{"compound": "Mg3GaN", "space_group": "Pm-3m", "method": "r²SCAN", "magnetization M [μB/atom]": 0.00}
{"compound": "rocksalt hafnium carbide", "space_group": "Fm-3m, No. 225", "method": "GGA-PBEsol", "magnetization M [μB/atom]": 0.00}